First-principles data

B3LYP-D4/C-PCM with 12 explicit outer waters run on aqueous [Zn(OH)3(H2O)]⁻, tetrahedral, singlet finished: mean bond length from Zn to hydroxide = 1.960 Å, mean bond length from Zn to water = 2.111 Å, mean number of hydrogen bonds donated to the outer waters = 4.3, mean number of hydrogen bonds accepted from the outer waters = 6
r2SCAN+rVV10 run on non-polar orthorhombic (Pbcn) HfO2 with Al on 12.5% of the cation sites and compensating vacancies on 3.12% of the O sites, with the dopants filling adjacent cation planes in turn, normal to the polar phase's a axis, stress-free, Hf28Al4O62 cell (remark: not checked against measurements) finished: energy relative to the polar Pca21 phase = 23.4 meV per formula unit
r2SCAN run on (404̄1)[12̄10] symmetric tilt grain boundary in hcp Ru finished: radius of the largest interstitial hole, to the nearest nucleus = 2.16 Å
HSE06 on r2SCAN geometries run on Ga₂O₃ in the amorphous phase, O atom (bonded to 3 Ga; 2.69 Å from the defect) at an O vacancy holding two H (charge 0; as two H on metals; the missing O was bonded to 3 Ga; nearest metals Ga at 1.8 Å, Ga at 1.8 Å, Ga at 2.5 Å, Ga at 3.1 Å and Ga at 3.5 Å) (remark: such values missed their lab check; a learned potential made the glass) finished: quadrupole coupling C_Q of ¹⁷O = 5.40 MHz
r2SCAN+rVV10 run on Sc-doped tetragonal (P42/nmc) ZrO₂ with Sc on 6.25% of cation sites and compensating vacancies on 1.56% of O sites, clamped to the polar phase's (001) plane at 0% biaxial strain, in its own lowest orientation, one quasi-random Zr30Sc2O63 cell (remark: this method missed its lab check) finished: mean static permittivity (at fixed strain) = 48.9, static permittivity normal to the film (at fixed strain, with its fourfold axis in the film's plane) = 63.0, lowest principal static permittivity (at fixed strain) = 19.0, middle principal static permittivity (at fixed strain) = 59.4, highest principal static permittivity (at fixed strain) = 68.2
LAK ΔSCF on r2SCAN geometries run on low-density a-InGaZnO₄ model with ρ = 5.53 g·cm⁻³, In atom (with a share of the trapped electrons; neighbours O at 2.14, 2.21, 2.23 and 2.29 Å; nearest metal Zn at 2.57 Å; 1.68 Å from the defect) at an O vacancy (charge 0; the missing O was bonded to 3 In and 1 Zn; nearest metals In at 1.7 Å, Zn at 2.0 Å, In at 2.5 Å, In at 2.9 Å and In at 2.9 Å) (remark: not checked against measurements; a learned potential made the glass) finished: core-level In 3d binding-energy shift (relative to its element's mean in the defect-free film) = -0.62 eV
r2SCAN+rVV10 on r2SCAN geometries run on Al2O3 (R-3c), cleavage on the (10-10) plane, corundum-type structure, cut between atomic planes 1.15 Å apart, with O outermost on both sides (remark: not checked against measurements) finished: rigid work of separation (both faces together, unrelaxed) = 8.20 J/m², peak traction (in rigid separation, estimated at r2SCAN's peak opening) = 57.4 GPa
ωB97M-V//ωB97X-D3(BJ) run on the gas-phase dissociative ionization e⁻ + AlMe2Et → AlMe2⁺ + C2H5 + 2 e⁻ (remark: not checked against measurements) finished: thermochemical threshold energy at 0 K = 9.36 eV
rev-vdW-DF2 on r2SCAN+rVV10 geometries run on Al₂SiO₅ glass, reaction Al-O + HF → Al-F + H-O of one molecule with one Al-O bond, at one 1.8 Å bond picked as typical, with the attacked Al bonded to 4 O, and the leaving O to 1 Si and 2 Al at angles of 92° and 138° to the bond (remark: the same calculation in r2SCAN+rVV10 missed its lab check on reaction energies; a learned potential made the glass; the search is unsure in glasses with a metal) finished: reaction energy (from the free gas and the empty glass, negative if favourable) = 0.16 eV
PBE0-D3(BJ)//ωB97X-D3(BJ) run on gas-phase dissociative ionization e⁻ + SnMe3(SiH3) → SnMe3 + SiH3⁺ + 2 e⁻ (remark: not checked against measurements) finished: thermochemical threshold energy at 0 K = 11.04 eV
HISS run on H_i near the a-HfO₂/a-InGa₃Zn₂O₈ interface, 0.9 Å into the amorphous InGa3Zn2O8 from interface 1, bonded to 1 O at charge +1, bonded to 1 O at charge -1 (remark: one site in one model; shallow levels aren't counted) finished: stable charge across the gap of amorphous InGa3Zn2O8 = 1 e
r2SCAN with semicore states run on amorphous InGaZnO_x (In/Ga/Zn molar ratio 1/4/1), Zn atom (bonded to 4 O at 1.91 to 2.04 Å), defect-free, quenched sample 2 (remark: such values missed their lab check; a learned potential made the glass) finished: quadrupole coupling C_Q of ⁶⁷Zn = 26.6 MHz